Calculated properties

DFT-r2SCAN run on Zr3Ni4Ge4 (Immm) finished: ε1 at 633 nm = 5.8, absorptive part ε2 of the complex permittivity for 633 nm light = 20
DFT-r2SCAN run on Mg2IrSi (P63/mmc) finished: CIE 1976 lightness = 75, color coordinate a* = 1, color parameter b* = -2, C*ab = 2
DFT-r2SCAN run on CaCeFeN3 (P2_1/m) finished: NN Fe–N separation = 1.87 Å, NN Ce–N separation = 2.29 Å, NN Ca–N separation = 2.45 Å
DFT-r2SCAN run on Er3Cu4Ge4 (Immm) finished: 5d-projected electron count per Er site in the occupied bands = 2.3, occupied Er 5d band centre relative to EF = -2.90 eV, 3d-projected electron count per Cu site in the occupied bands = 9.7, occupied Cu 3d band centre relative to EF = -3.40 eV, 4s-projected electron count per Ge site in the occupied bands = 1.4, occupied Ge 4s band centre relative to EF = -9.10 eV
r²SCAN shifted to the HSE06 gap run on YAuOTe (Cmme) finished: index of refraction along a at a wavelength of 589 nm = 3.87, b-axis refractive index at 589 nm = 3.49, refractive index along the c axis at 589 nm = 3.43
DFT-r2SCAN run on Hf6Sn2Ge (P-62m) finished: elastic modulus c11 = 230 GPa, elastic modulus c12 = 83.1 GPa, elastic modulus c13 = 91.4 GPa, elastic modulus c33 = 177 GPa, elastic modulus c44 = 82.9 GPa
DFT-r2SCAN run on Ti4FeZn3 (P4/mmm) finished: 3d-projected electron count per Ti site in the occupied bands = 3.1, occupied Ti 3d band centre relative to EF = -1.66 eV, 3d-projected electron count per Fe site in the occupied bands = 6.9, occupied Fe 3d band centre relative to EF = -2.12 eV, 3d-projected electron count per Zn site in the occupied bands = 9.9, occupied Zn 3d band centre relative to EF = -7.31 eV
r²SCAN+rVV10 run on SrY5Te6 (C2/m) finished: mean atomic volume = 30 Å³ per atom